We ran HSE06 hybrid DFT on V_O with added H near the a-ZrO₂/a-Al₂O₃ interface (0.6 Å into the amorphous ZrO2 from interface 1) (remark: one site in one model; the passivant doesn't stay bonded at the defect; its depth differs with its charge; this method missed its lab check) and found that its isotropic 91Zr hyperfine parameter at the most spin-polarized atom in charge state +2 is -331.5 MHz.